First-principles data

Compound	Space group	Case	Theory	Remark	Zn 2p XPS chemical shift relative to the defect-free host [eV]	Zn 2p initial-state CLS vs. defect-free bulk [eV]	ΔEB(Zn 2p) due to final-state effects (vs. the pristine host) [eV]
ZnGaInO4	P2/m	H_i, Ga and Zn ordered in rows, charge +1, atom: Zn with 5 O at 1.93 to 2.26 Å, 2.2 Å from the defect	r2SCAN ΔSCF	such values missed their lab check, which had only other elements	0.66	0.65	0.01